When Ca2TiMnO6 in P4/mmm is calculated with LDA (remark: not the ground state), the maximum atom-resolved spin moment is 2.468 Bohr magnetons.
We ran PBEsol on CrCaF4 in I4/mcm, tetragonal (ferromagnetic) and found that its maximum atom-resolved spin moment is 2.981 Bohr magnetons.